Calculated properties

low-density non-crystalline InGaZnO4 (mass density 4.75 g/cm³), O atom (bonded to 1 In and 2 Ga; 3.25 Å from the defect) at interstitial H (charge +1; as a hydroxyl; nearest metals Ga at 2.5 Å, Ga at 2.7 Å, In at 2.8 Å, Ga at 3.3 Å and Ga at 3.9 Å) / LAK on r2SCAN geometries (remark: such values missed their lab check; a learned potential made the glass; includes a lasting rearrangement of the glass) / oxygen-17 quadrupolar coupling C_Q 4.41 MHz
interstitial Mg atom in sp²-bonded a-BN, q = 0, ensemble mean over amorphous models, lowest-energy site in each / r2SCAN (remark: the glass is a bond-switching model) / Mg Bader charge 1.73 e / total magnetisation 0 Bohr magnetons
bixbyite indium(III) oxide in Ia-3, (v_O–H_i) defect complex, charge +1, C1 symmetry, local vibrational mode: the 2nd highest of 3 / PBEsol at r2SCAN's lattice (remark: the H fills the vacancy) / harmonic wavenumber ν̃ 737 1/cm
silicon-I, O_Si center, C2v-symmetric defect, net charge +1 / r2SCAN / ⟨d(O–Si)⟩ (defect O, 2 neighbors, 64-site cell, 1 k-point) 1.712 Å / total spin moment m_spin 1 Bohr magnetons
gaseous TiEtCl2, name: dichloro(ethyl)titanium / binary-encounter-Bethe (BEB) theory on Hartree-Fock orbitals with an ωB97M-V threshold (remark: not checked against measurements; Hartree-Fock's electronic state may differ from DFT's) / electron-impact total ionization cross section (TICS) at 8 eV 0.00517 Å² / electron-impact total ionization cross section (TICS) at 10 eV 0.202 Å² / electron-impact total ionization cross section (TICS) at 12 eV 0.467 Å² / electron-impact total ionization cross section (TICS) at 15 eV 2.01 Å² / electron-impact total ionization cross section (TICS) at 20 eV 5.49 Å² / electron-impact total ionization cross section (TICS) at 30 eV 10.2 Å²
polar orthorhombic (Pca21) HfO2 with Fe on 6.25% of the cation sites and compensating vacancies on 1.56% of the O sites, zero stress, one Hf30Fe2O63 SQS supercell, coherent switching path through the t-phase / PBEsol (remark: the same calculation in r2SCAN+rVV10 missed its lab check; the tetragonal structure is distorted; real films switch at far lower fields) / intrinsic Ec from the steepest slope of the path (forward) 15.4 MV/cm / intrinsic Ec from the steepest slope of the path (backward) 14.3 MV/cm
AlH(CH3)2_ads → AlH(CH3)_ads + CH3_ads on CuAl2(001) (θ phase, Al termination, 21.9 preadsorbed Cu/nm²), periodic surface cell of 1.46 square nanometres / harmonic transition-state theory on rev-vdW-DF2 (remark: this method missed its lab check on clean surfaces' barriers; the layer has a lower arrangement that the search missed; the surface itself rearranges; counts from the reactant's rearranged layer; the top may be too high, as its layer is in a higher form than the reactant's; the layer is metastable) / log10 of the probability of reaction per surface impingement from the gas at 300 °C 0.0
gaseous ZrCl3(NEt2), name: trichloro(diethylamido)zirconium / ωB97M-V//ωB97X-D3(BJ) / ΔE_relax (cation, neutral geometry → cation geometry) -0.67 eV / ΔE_relax (anion, neutral geometry → anion geometry) -0.63 eV
amorphous In-Ga-Zn oxide (In:Ga:Zn = 5:1:3), O atom (bonded to 3 In and 1 Ga; to 2 In and 1 Ga without the defect; 2.68 Å from the defect) at an O vacancy (charge 0; the missing O was bonded to 2 In and 1 Zn; nearest metals In at 1.4 Å, In at 2.1 Å, Zn at 2.2 Å, In at 3.2 Å and Zn at 3.3 Å) / r2SCAN (remark: not checked against measurements; a learned potential made the glass; with the core hole its sign may differ) / initial-state O 1s core-level binding energy shift relative to the O average in the defect-free film 0.29 eV / O 1s BE shift (initial state only, same atom, defective minus pristine) 0.04 eV
surface reaction MoF4_ads → MoF3_ads + F_ads on single-crystal Mo(321) / rev-vdW-DF2 (remark: this method missed its lab check) / transition-state energy relative to the adsorbed reactant 0.13 eV
monoclinic gallium(III) oxide, W_Ga center, octahedral Ga site, +3 charge state / PBEsol / distance from W to each of its 5th through 6th closest O neighbors 2.01 Å / k_stretch(W–O) for the 5th–6th nearest O 5.4 eV/Å²
zinc blende Ge0.5Si0.5, Al_Ge center / HSE06 (remark: not checked against measurements) / q_max (stable charge states) 0.00 e / lowest value of q among the stable charge states -1 e
amorphous oxide with a metal composition of In:Ga:Zn = 3:2:1, O atom (bonded to 2 In, 1 Ga and 1 Zn; 3.53 Å from the defect) at an O vacancy holding one H (charge -1; as H on metal; the missing O was bonded to 2 In and 2 Ga; nearest metals Ga at 2.0 Å, In at 2.1 Å, In at 2.2 Å, Ga at 2.2 Å and In at 3.5 Å) / LAK on r2SCAN geometries (remark: such values missed their lab check; a learned potential made the glass; metals trap two of the electrons, and in HSE06 such forms are almost never as stable as charge +1; the sign means little, as η is near 1) / oxygen-17 quadrupolar coupling C_Q 2.14 MHz
one Cs atom on free-standing monolayer 1H-WSe2 with two Se vacancies, one in each face and as close as they can be / r2SCAN+rVV10 (remark: this method missed its lab check) / E_ads at the most favorable site, referenced to the isolated atom, positive for binding 2.67 eV / relative energy of the permeation transition state (reference: isolated atom) 3.69 eV / ΔE at the most stable site vs. bulk Cs -1.89 eV / energy relative to bulk Cs at the transition state for passing through 4.47 eV / energy of the lowest-energy site referenced to the adatom on the pristine sheet -1.21 eV / energy relative to an adatom on the pristine sheet at the transition state for passing through 5.15 eV
transition state in the aqueous cleavage of the Si-H bond of Si(SiH3)3-H (a cluster model of silicon) by F⁻, 3 further explicit waters, etchant at 1 mol/L, direct path with no adduct; at this point: Si-F forms, Si-H breaks and H transfer / ωB97M-V/SMD//B3LYP-D4 / Si-H WBO (bond to leaving group) 0.07 / net atomic charge of the silicon centre from intrinsic atomic orbitals 0.49 e / IAO charge on the leaving H -0.16 e / Wiberg bond order (WBO) of the forming silicon–fluorine bond 0.54
Zn(dmap) adsorbed on Ni(111), dmap: 1-dimethylamino-2-propoxide / optB88-vdW//rev-vdW-DF2 (remark: the same calculation in rev-vdW-DF2 missed its lab check) / ΔE_form, energy zero set by solid Zn and CH4, H2O, NH3 and H2 gases 2.59 eV
gas-phase dissociative ionization e⁻ + SnMe2(vinyl) → SnMe(vinyl)⁺ + CH3 + 2 e⁻ / CCSD(T)//ωB97X-D3(BJ) (remark: not checked against measurements) / thermochemical threshold Eth(0 K) 9.37 eV
Rh3W in P6_3/mmc / r2SCAN + SOC (remark: not checked against measurements) / ρ₀λ product along a (constant mean free path approximation) 11.8 ×10⁻¹⁶ Ω m² / ρλ along the c axis at constant λ 8.56 ×10⁻¹⁶ Ω m² / ρλ averaged over directions at constant λ 10.5 ×10⁻¹⁶ Ω m²
nitrided SiO2/4H-SiC(11-20), N atom (bonded to 3 Si at 1.69 to 1.85 Å; 1.7 Å from the defect's centre; 0.8 Å into the 4H-SiC from the interface) at a Si dangling bond (backed by two C and one N) (charge +1; 0.9 Å into the 4H-SiC from the interface) in a stack / HSE06 ΔSCF (remark: atoms' shifts narrowly missed their lab check; one small model of the interface) / EB(N 1s) relative to E_VBM(4H-SiC), calibrated to one measured peak 397.18 eV
bare Ru(0001) slab, reaction Hf(NMe2)4 → C8H23HfN4* + H* (by C-H scission; Hf(NMe2)4 = tetrakis(dimethylamido)hafnium) at a full inhibitor layer of hexafluoroacetylacetone (enol) (bound by Hhfac → C5HO2F6* + ½ H2; 2.5 per nm²), less one molecule per cell,, 1.57 nm² periodic slab model / rev-vdW-DF2//r2SCAN+rVV10 (remark: not checked against measurements) / apparent activation energy relative to the separated reactants -1.17 eV / ETS − EIS, with the adsorbed state as initial state (IS) 0.18 eV / shift of the transition-state energy by the inhibitor, inhibited less uninhibited surface, each at its best site 1.66 eV / reaction energy before product desorption, relative to the separated reactants -1.68 eV
[Ti(C5H7O2)(OH)3(H2O)](aq), distorted octahedral, singlet, ligand bound by 2 carbonyl O; ligand, in any protonation state: acetylacetonate / ωB97M-V/SMD//B3LYP-D4 with no outer waters / Ti charge in Knizia's intrinsic atomic orbital scheme 1.47 e / intrinsic atomic orbital charge on the acetylacetonate ligand -0.41 e / average net charge per OH⁻ ligand from IAO population analysis -0.39 e / sum of IAO atomic charges over the coordinated water molecule 0.12 e / maximum hydrogen IAO charge 0.427 e
hydroxylated α-cristobalite SiO2(101) with 4.9 single silanols per nm², reaction O-H* + SiMe3(NC4H8) → O-SiMe3* + pyrrolidine (first ligand exchange), 1.63 nm² simulation cell / r2SCAN+rVV10 (remark: this method missed its lab check on barriers; a higher saddle may lie on the way; a lower path may exist) / surface reaction barrier from the adsorbed reactant, E_act 0.50 eV / TS energy vs. separated reactants -0.59 eV
rutile stannic oxide in P4_2/mnm, N_O center, charge state -1, free-carrier scattering neglected, defect concentration 1 × 10²⁰ cm⁻³, directionally averaged / PBEsol (partly with r2SCAN force constants) + T-matrix and Boltzmann transport (remark: the same calculation in r2SCAN missed its lab check on dopants that give free carriers; the defect's scattering is probably a little low) / phononic thermal conductivity kph at 200 K 58.7 W m⁻¹ K⁻¹ / phononic thermal conductivity kph at 400 K 25.8 W m⁻¹ K⁻¹ / phononic thermal conductivity kph at 600 K 16.4 W m⁻¹ K⁻¹
dissociation step *SiF3CH3 → *CH3 + *SiF3 on the (110) facet of W / optB88-vdW//rev-vdW-DF2 (remark: the same calculation in rev-vdW-DF2 missed its lab check; DFT didn't follow the whole path) / transition-state energy relative to the adsorbed reactant 0.65 eV / apparent activation barrier, referenced to the gas-phase reactant 0.26 eV
monolayer WS2 on monolayer MoS2 at 0° twist with AbA CaC stacking, sites lettered from the bottom, anions in capitals, strained to a common lattice, doped by two symmetric gates, carriers at 300 K, atoms held fixed, steps are vacuum above minus below, each extrapolated to the plane midway between the outermost atoms / LDA (remark: the same calculation in r2SCAN+rVV10 missed its lab check) / potential jump when doped with 3×10¹³ h⁺/cm² 131.9 mV / potential jump when doped with 1×10¹³ h⁺/cm² 127.5 mV / potential jump when doped with 0.3×10¹³ h⁺/cm² 125.7 mV / ΔV (undoped) 124.9 mV / potential jump when doped with 0.3×10¹³ e⁻/cm² 131.3 mV / potential jump when doped with 1×10¹³ e⁻/cm² 144.0 mV
isolated neutral Li–Be atom pair, lowest-energy electronic solution found, head-on encounter, energy as ECM / scalar-relativistic MP2 (remark: not checked against measurements) / distance of closest approach at 1000 eV 0.105 Å
wurtzite GaN, (0001) film at +3% biaxial strain / r2SCAN+rVV10 / ECN of Ga 4.0 / average bond length lav of Ga 1.974 Å / ECN of N 4.0 / average bond length lav of N 1.974 Å
(V, N) co-doped rutile TiO2 with 1 V replacing Ti and 1 N replacing O in 8 formula units, lowest-energy configuration found, relaxed at zero stress, space group Cm, ideal rutile axes a ≤ b, single domain, clamped, 0 K / PBEsol (remark: the same calculation in r2SCAN+rVV10 missed its lab check; the cell is polar, so this may be a frozen ferroelectric's response; undoped rutile TiO2 comes out much too soft) / smallest principal component of the static permittivity tensor 115 / intermediate principal static dielectric constant 117 / max. principal static k-value 260
hydroxylated m-ZrO2(-111) with 4.5 bridging OH/nm², MoCl5 adsorbed on a full inhibitor layer of aniline (bound by aniline + OH* → C6H6N* + H2O; 2.3 per nm²), 1.33 nm² periodic slab model / r2SCAN+rVV10 / minimum Cl(molecule)–Zr(surface) distance 2.64 Å / nearest-neighbor distance from the molecule's Mo to inhibitor N 2.17 Å / vertical position of the precursor's Mo atom relative to the topmost non-hydrogen atom of the unperturbed layer, positive above -0.5 Å / net molecular charge in the adsorbed state (Bader partitioning) -1.01 e
aqueous cleavage of the Si-O bond of Si(CH3)3-OSi(OH)3 (a cluster model of a silylated oxide or low-k film) by F⁻, 3 extra explicit H2O, [etchant] = 1 M, associative pathway / ωB97M-V/SMD//B3LYP-D4 (remark: this method missed its lab check) / gas-phase electronic component of the free-energy barrier at 25 °C -73.5 kJ mol⁻¹ / contribution of implicit solvation to the free energy of activation at 25 °C 75.2 kJ mol⁻¹ / vibrational zero-point term in the activation Gibbs energy at T = 25 °C 19.2 kJ mol⁻¹ / thermal enthalpy contribution to the Gibbs free energy of activation at 25 °C -7.2 kJ mol⁻¹ / −TΔS contribution to ΔG‡ at 25 °C 73.9 kJ mol⁻¹
wurtzite zinc(II) oxide in P6_3mc, (Cu_Zn–v_O) defect complex, in the q = +1 charge state / r2SCAN (remark: such values missed their lab check) / initial-state ΔEB(O 1s), defective minus perfect crystal, for a single atom 2.4 Å from the defect centre (lower signed value of 2 site types there) -0.08 eV / initial-state ΔEB(O 1s) w.r.t. perfect crystal (avg. of 2 atoms at r = 2.4 Å from defect center, higher-valued of 2 site types at this r) 0.33 eV / initial-state chemical shift of the oxygen 1s binding energy for one atom 3.0 Å from the centre of the defect, referenced to the perfect lattice 0.57 eV / initial-state chemical shift of the oxygen 1s binding energy for one atom 3.5 Å from the centre of the defect, referenced to the perfect lattice 0.64 eV / initial-state chemical shift of the O 1s binding energy with respect to the defect-free host, averaged over 2 atoms located 3.9 Å from the center of the defect 0.66 eV / initial-state chemical shift of the O 1s binding energy with respect to the defect-free host, averaged over 2 atoms located 4.3 Å from the center of the defect 0.67 eV
Mo3B2 in P4/mbm, at the r2SCAN equilibrium geometry / r2SCAN + Boltzmann transport with a constant mean free path (remark: this method missed its lab check) / low-field Hall coefficient R0 for H ∥ a at T = 295 K -1.25 ×10⁻¹⁰ m³/C / initial slope dρ_H/dB of the ordinary Hall resistivity at 295 K for B ∥ c (negative if electron-like) -0.965 ×10⁻¹⁰ m³/C / orientation-averaged normal Hall coefficient at 295 K (low field, negative for n-type conduction) -1.15 ×10⁻¹⁰ m³/C